DFT results

We ran r²SCAN+rVV10 on the (110) surface of SeO2 (space group P42/mbc) (ending in half a plane of O over half a plane of Se, half a plane of O, half a plane of Se, 2 O, half a plane of O and Se, from the bulk band edges) and found that its VBM depth below vacuum is 8.5 eV.
We ran r²SCAN+rVV10 with HSE06 band edges on the point defect N<sub>S</sub> in beta-gallium monosulfide (in the growth that favours it most) and found that its ΔH<sub>f</sub> (E<sub>F</sub> = E<sub>VBM</sub> + E<sub>g</sub>/2) is 1.56 eV.
When the (1 0 0) C<sub>2</sub>FKO<sub>4</sub>Sn surface (space group P2<sub>1</sub>/c, #14) (terminated by Sn over O) is calculated with r²SCAN+rVV10, the energy per unit area to cleave the crystal is 21.2 meV Å⁻² and the average surface stress (f<sub>xx</sub> + f<sub>yy</sub>)/2 (positive in tension) is -0.1 N/m.
When the point defect C<sub>As</sub> in As<sub>4</sub>Sr<sub>3</sub> (space group Fdd2, #43) (site 16b at 0.09 0.5 0.0) is calculated with r²SCAN+rVV10 with HSE06 band edges, the donor level (1+/0) above E<sub>v</sub> is 0.62 eV, the donor level (1+/0) below E<sub>c</sub> is 0.52 eV, the acceptor level (0/1-) above E<sub>v</sub> is 0.94 eV and the acceptor level (0/1-) below E<sub>c</sub> is 0.21 eV.